Computed values

c-BN, Fe_B center, charge 0, spin 5/2, about Td symmetry, nucleus: Fe with 4 N at 1.81 Å, part of the defect and with the most spin / HSE06 (remark: transition-metal guests' couplings missed their lab check; the orbital term is left out, and may be large) / isotropic ⁵⁷Fe hyperfine coupling a -12.7 MHz / axial ⁵⁷Fe hyperfine coupling b (A∥ = a + 2b) 0.00 MHz
added Ag atom in a-La2O3, charge q = 0, average of all cells / HSE06 on r2SCAN geometries (remark: not checked against measurements; a learned potential made the glass; the glass settles at the lowest site, which raises the barrier; charge or spin leaves the guest in some cells) / barrier to migrate 10 Å from its lowest site 2.30 eV
perovskite CaTiO3 with 1 In for Ti and 1 Ta for Ti in 8 formula units, lowest arrangement found, stress-free, space group P1, pseudocubic axes a ≤ b ≤ c / LDA (remark: the same calculation in PBEsol on the r2SCAN+rVV10 structure missed its lab check) / optical permittivity along a 5.72 / optical permittivity along b 5.72 / optical permittivity along c 5.70
amorphous In-Zn oxide (In:Zn = 1:5), O atom (bonded to 2 In and 2 Zn; 3.10 Å from the defect) at interstitial H (charge -1; as a hydroxyl; nearest metals Zn at 2.5 Å, Zn at 2.6 Å, Zn at 2.6 Å, Zn at 2.7 Å and In at 2.7 Å) / r²SCAN (remark: such values missed their lab check; a learned potential made the glass; it may ionize in a larger cell; metals trap two of the electrons, and in HSE06 such forms are almost never as stable as charge +1; includes a lasting rearrangement of the glass) / quadrupole coupling C_Q of ¹⁷O 2.84 MHz / field-gradient asymmetry η 0.70